DFT results

Crystal & Symmetry & Case & Functional & Remark & Result \\
\hline
PF adsorbed on Pt(111) & - & - & rev-vdW-DF2 & - & d$_{min}$(P–Pt), adsorbate P to surface Pt 2.21 Å; intramolecular F–P bond length of the adsorbed species 1.58 Å \\
(Re_MoV_Se) pair in suspended monolayer 2H-MoSe$_2$ & - & - & rev-vdW-DF2 & - & ground-state charge for electron chemical potential at midgap 0.00 e \\
amorphous In-Ga-Zn oxide (In:Ga:Zn = 1:3:6) & - & Zn atom (bonded to 5 O at 1.94 to 2.25 Å), defect-free, quenched sample 1 & DFT (r2SCAN) & such values missed their lab check; a learned potential made the glass & zinc-67 quadrupolar coupling C_Q -20.5 MHz; quadrupole asymmetry parameter η 0.29 \\
reaction of adsorbed BH$_3$ with adsorbed F to give adsorbed BH$_2$ and adsorbed HF on Ir(111) pre-covered with 7.8 F atoms per nm² & - & simulation cell of 1.03 nm² in the surface plane & harmonic transition-state theory on RPBE//rev-vdW-DF2 & may be too fast, as any rise to the separated fragments isn't counted & log10(k$_f$/s⁻¹) at 200 °C, per site at unit coverages 7.2; log10(k$_f$/s⁻¹) at 300 °C, per site at unit coverages 8.3; log10(k$_f$/s⁻¹) at 400 °C, per site at unit coverages 9.0 \\
a-InGaZnO (In:Ga:Zn = 5:1:3) & - & In atom (bonded to 5 O and 1 H; to 6 O without the defect; 1.98 Å from the defect) at an O vacancy holding one H (charge +1; as H on metal; the missing O was bonded to 2 In, 1 Ga and 1 Zn; nearest metals In at 2.0 Å, In at 2.2 Å, Zn at 2.5 Å, Ga at 2.8 Å and Zn at 3.6 Å) & DFT (r2SCAN) & not checked against measurements; a learned potential made the glass; the structure isn't a minimum in HSE06; without the cell's charged background, about 0.2 eV higher per unit of positive charge; with the core hole its sign may differ & initial-state In 1s core-level binding energy shift relative to the In average in the defect-free film 0.65 eV; initial-state ΔBE(In 1s) vs. the same atom without the defect 0.27 eV \\
amorphous In-Ga-Zn oxide (In:Ga:Zn = 1:1:2) & - & O atom (bonded to 1 In and 3 Zn at 1.94 to 2.08 Å), defect-free, quenched sample 4 & r2SCAN with semicore states & such values missed their lab check; a learned potential made the glass & ¹⁷O C_Q -2.25 MHz \\
3C polytype of SiC (F-43m) with gallium substituting for 3.7% of the carbon at a dopant density of 1.8×10²¹ cm⁻³ & - & regularly spaced neutral dopants, constrained to the pristine r2SCAN cell, no SO coupling & DFT (r2SCAN) & not checked against measurements; the valence band edge is ill-defined & calculated mean energy of the second-lowest minority-spin impurity band in the gap (above the valence band edge) 1.29 eV; calculated bottom of the second-lowest minority-spin impurity band in the gap (above the valence band edge) 0.92 eV; calculated top of the second-lowest minority-spin impurity band in the gap (above the valence band edge) 1.68 eV; filling of the second-lowest minority-spin impurity band in the gap 58 %; share on Ga of the second-lowest minority-spin impurity band in the gap 31 %; neighbor-atom character around Ga of the second-lowest in-gap impurity band in the minority-spin channel 25 % \\
AuCu3-type YPt$_3$ & - & - & PBEsol + Boltzmann transport with electron-phonon scattering & the same calculation in r2SCAN missed its lab check on Hall coefficients for a constant mean free path & low-field ordinary Hall constant at 295 K (positive if hole-like) 2.81 ×10⁻¹⁰ m³/C; phonon-limited μ$_H$(295 K) 20 cm²/Vs \\
HfZrO$_4$ & Pc & Zr vacancy, polar orthorhombic phase, Hf and Zr in alternate (001) planes, charge -1, spin 1/2, about C1 symmetry, nucleus: Hf with 7 O at 2.02 to 2.39 Å, 2.39 Å from the atom with the most spin & r2SCAN on HSE06 geometries & the state is in doubt & spin-up minus spin-down electron count in the atom's Voronoi cell -0.001 electrons \\
SiMe3(NEt2) adsorbed on Si0.5Ge0.5(100)-(2×1), with one H on each dimer atom & - & coverage 0.82 per nm², intact & r2SCAN+rVV10 & one random arrangement of the alloy & shortest non-bonded adsorbate N to surface H distance 2.42 Å \\
interstitial N in a stack of amorphous Al2O3 between TiN(001) electrodes & - & 1.7 Å from the electrode's outer plane at interface 1, 8.6×10¹³ per cm² & DFT (PBEsol) & one site in one model; includes a wider rearrangement of the stack; not checked against measurements & ΔE$_f$ at the gate-electrode Fermi level, N$_2$ molecules as reference 1.22 eV \\
amorphous SiO$_2$ with 4.1 OH/nm² & - & reaction O-H* + Ru(dmbd)(CO)3 → O-Ru(CO)3(dmbd·H)* (Ru(dmbd)(CO)3 = tricarbonyl(2,3-dimethylbutadiene)ruthenium) at a full inhibitor layer of trimethoxy(propyl)silane (bound by Si(nPr)(OMe)3 + H* → SiC5H13O2* + CH4O; 2.8 per nm²), less one molecule per cell,, in-plane cell area 1.45 nm², pressure of the gas 10 Pa & transition-state theory on HSE06-D3(BJ)//r2SCAN+rVV10 & not checked against measurements; an unconfirmed saddle; one patch of a glass that a learned potential made; the slab has a lower form; with estimated vibrations & log10 of the rate constant from the adsorbed state in s⁻¹ at 250 °C -9.5 \\
diamond cubic Si & Fd-3m & C on Si's site next to interstitial F, charge -1, Cs but nearly C2v symmetry & PBEsol at r2SCAN's lattice & - & average C–Si bond length (2 bonds of the defect C, 64-site supercell, single k-point) 1.976 Å; d$_{min}$(F–Si) at the defect (64-atom host supercell, 1 k-point) 1.859 Å \\
zinc- and hafnium-codoped wurtzite AlN, with 16.7% and 16.7% of cation sites occupied, respectively & - & (0001) film, ε$_{xx}$ = ε$_{yy}$ = +1%, single SQS cell (Al$_{32}$Zn$_8$Hf$_8$N$_{48}$), single ferroelectric domain & r2SCAN+rVV10 & this method missed its lab check & d$_{33}$,eff of a clamped film along the film normal 9.95 pm/V \\
clean Cu(111) surface & - & inhibitor layer of p-toluidine (bound by toluidine → C7H8N* + ½ H2), lateral cell area: 1.48 nm² & r2SCAN+rVV10 & this method missed its lab check on layers' densities and losses & differential adsorption reaction energy per molecule, 4 → 4.7 molecules/nm² (negative = exothermic) 0.11 eV \\
amorphous InGaZnO$_4$ (a-InGaZnO$_4$) & - & O atom (bonded to 1 In and 2 Ga at 1.86 to 2.21 Å), defect-free quenched configuration #1 & r2SCAN with semicore states & such values missed their lab check; a learned potential made the glass & ¹⁷O C_Q 4.87 MHz \\
diffusion of the Si self-interstitial along the coincidence interface of B20 CoSi(001) with two sheets of graphene & - & matched at 4:15 surface cells, rotated by 15°, graphene strained by 0.8% and -3% & r2SCAN+rVV10 & the same calculation in r2SCAN missed its lab check; an idealized interface; the defect's lowest form includes an antisite, and might come apart; the host has moments that may be an artifact; not relaxed in its magnetic state; the interface was relaxed in a higher electronic state & defect segregation energy with respect to bulk CoSi (negative = bound) -4.94 eV \\
Ta-doped 2H-WSe$_2$ (P63/mmc) with 4.17% of W sites substituted (6.7×10²⁰ cm⁻³) & - & layered bulk crystal, periodic neutral dopants, pristine r2SCAN+rVV10 cell, no SOC & LAK on r2SCAN+rVV10 geometries & not checked against measurements & E$_{VBM}$ − E$_F$ (pristine host, rigid bands, equal hole concentration) 0.300 eV; g(E$_F$) of the undoped host in the rigid-band model at equal hole concentration 5.2e+21 per eV per cm³ \\
gas-phase reaction Bi(NHMe)3 → BiH(NHMe)2 + HN=CH2 & - & - & PBE0-D3(BJ) & not checked against measurements & enthalpy change of the reaction at 298 K 115.5 kJ mol⁻¹; reaction entropy ΔS$_r$ (298 K, 1 bar) 163 J/(mol K) \\
gas-phase reaction La(iPrCp)3 + H2O → La(iPrCp)2(OH) + iPrCpH & - & - & transition-state theory on ωB97M-V//PBE0-D3(BJ) & not checked against measurements; the saddle lies below the separated products; the barrier from the reactants' complex may be much higher & decadic logarithm of the rate per molecule (s⁻¹) at T = 200 °C with 100 Pa of the co-reactant -1.7; decadic logarithm of the rate per molecule (s⁻¹) at T = 300 °C with 100 Pa of the co-reactant -1.0; decadic logarithm of the rate per molecule (s⁻¹) at T = 400 °C with 100 Pa of the co-reactant -0.4 \\
gas-phase formation of SiBr$_3$CH$_2$CH$_3$ and Zn(C$_2$H$_5$)Br from SiBr$_4$ and Zn(C$_2$H$_5$)$_2$ via ligand exchange & - & - & transition-state theory with Eckart tunneling on PBE0-D3(BJ)//ωB97X-D3(BJ) & not checked against measurements & log₁₀[k$_∞$(100 °C)/(cm³ molec⁻¹ s⁻¹)] -26.3; log₁₀[k$_∞$(200 °C)/(cm³ molec⁻¹ s⁻¹)] -24.0; log₁₀[k$_∞$(300 °C)/(cm³ molec⁻¹ s⁻¹)] -22.5; log₁₀[k$_∞$(400 °C)/(cm³ molec⁻¹ s⁻¹)] -21.4 \\
t-HfO$_2$ (space group P42/nmc) with 6.25% Si on cation sites and 1.56% uncompensated V_O per O site & - & zero pressure, one Hf$_{30}$Si$_2$O$_{63}$ SQS & r2SCAN+rVV10 & this method missed its lab check; the tetragonal cell is distorted, and is tetragonal only on average & mean static dielectric constant at fixed strain 40.3; smallest eigenvalue of the static ε$_r$ tensor at zero strain change 19.2; second-largest principal static permittivity at constant strain 40.8; largest principal static dielectric constant at fixed strain 60.9 \\
beta-Si$_3$N$_4$ & - & defect pair of a H interstitial and a C-for-Si substitution, spin magnetic moments of 1 and 0 μB in charge states 0 and -1, respectively, metastable in charge state -1 & HISS & one charge is never the lowest (negative U); it has rearranged away from the named sites; this method missed its lab check & (1-/0) acceptor level above the valence band 4.76 eV; (1-/0) acceptor level below the conduction band 1.86 eV \\
B$_2$H$_6$ on p(2×2)-O/Ru(0001), 0.25 ML O in hcp hollows & - & intact molecule, surface coverage 0.99 nm^-2 & rev-vdW-DF2 & not checked against measurements; at best metastable, as a reacted form is lower in r2SCAN+rVV10 & energy of adsorption, negative when adsorption is favorable -0.74 eV \\